Q: What does HSE06-D3(BJ)//r2SCAN+rVV10 give for the reaction MoH2(C5H5)* + H2 → MoH3* + CpH on amorphous Si3N4 with 4.3 NH2 and 4.3 NH per nm², carrying the product of N-H* + MoCp2H2 → N-MoH2(C5H5)* + CpH (surface cell area 1.16 nm²) (remark: not checked against measurements; a lower path may exist; its edge-sharing tetrahedra may be unusually reactive; one patch of a glass that a learned potential made; the slab has a lower form)?
A: The transition-state level, with the zero of energy at the separated reactants is 0.49 eV.

Task: estimate the r2SCAN+rVV10 result for the reaction HfCp(NMe2)3 → Hf(C5H5)(NMe2)2* + NMe2* (HfCp(NMe2)3 = (cyclopentadienyl)tris(dimethylamido)hafnium) at a full inhibitor layer of benzenethiol (bound by PhSH → C6H5S* + ½ H2; 1.9 per nm²) on clean Ru(0001) surface (surface cell area 1.57 nm²) (remark: not checked against measurements; the inhibitors move aside, over an unknown barrier).
Answer: transition-state level, with the zero of energy at the separated reactants 1.25 eV, barrier height measured from the adsorbed state 2.17 eV, TS energy on the inhibited surface relative to that on the uninhibited surface, each at its best site 3.74 eV and reaction energy to the adsorbed products, relative to the separated reactants 0.06 eV